* orthorhombic Ag3SeF2(010) (Immm), 7.7 Å thick film: r2SCAN+SOC (remark: doubtful) work function Φ 5.1 eV